compound; space group; theory; cell volume per atom [Å³ per atom]
trigonal InGaAlP3; P3m1; GFN1-xTB (tight binding); 23.2